Computed values

- tetragonal SnO2(101)/orthorhombic PbO(100) heterojunction: r²SCAN+rVV10 with HSE06 band edges valence band lineup (SnO2 measured from PbO) -2.53 eV, conduction band lineup (SnO2 measured from PbO) -2.58 eV
- cubic NaBr(100)/cubic KMnF3(100) heterojunction: r²SCAN+rVV10 with HSE06 band edges valence band lineup (NaBr measured from KMnF3) 0.113 eV, conduction band lineup (NaBr measured from KMnF3) 0.374 eV
- cubic Ge(110)/tetragonal CuInS2(101) heterojunction, lattice match 2: r²SCAN+rVV10 with HSE06 band edges valence band lineup (Ge measured from CuInS2) 0.810 eV, conduction band lineup (Ge measured from CuInS2) 0.293 eV
- rhombohedral CdCN2(01-12)/orthorhombic AlGaN2(100) [wurtzite (11-20)] heterojunction: r²SCAN+rVV10 with HSE06 band edges valence band lineup (CdCN2 measured from AlGaN2) 0.227 eV, conduction band lineup (CdCN2 measured from AlGaN2) -0.564 eV
- tetragonal SnO(001)/rock-salt MgO(100) heterojunction: r²SCAN+rVV10 with HSE06 band edges valence band lineup (SnO measured from MgO) 1.91 eV, conduction band lineup (SnO measured from MgO) -4.54 eV
- orthorhombic Sr3GeO(010)/tetragonal Zr3GeO8(001) heterojunction: r²SCAN+rVV10 with HSE06 band edges valence band lineup (Sr3GeO measured from Zr3GeO8) 5.47 eV, conduction band lineup (Sr3GeO measured from Zr3GeO8) 0.411 eV
- thortveitite-type In2Si2O7(110)/trigonal MgBr2(0001) heterojunction: r²SCAN+rVV10 with HSE06 band edges valence band lineup (In2Si2O7 measured from MgBr2) -0.196 eV, conduction band lineup (In2Si2O7 measured from MgBr2) -0.877 eV
- cubic Xe(111)/rhombohedral Al4C3(0001) heterojunction: r²SCAN+rVV10 with HSE06 band edges valence band lineup (Xe measured from Al4C3) -3.53 eV, conduction band lineup (Xe measured from Al4C3) 1.29 eV